DFT-HSE06 run on Ca₂Pt₂Cd [Immm] finished: volume per atom = 22.6 Å^3/atom